First-principles data

Cu₂LuLaO₆ in R32, #155 by WC (remark: doubtful: it includes the strain energy of another functional's geometry) → mixing enthalpy with respect to R3̄c LaCuO₃ and R3̄c LuCuO₃ 15.65 meV/atom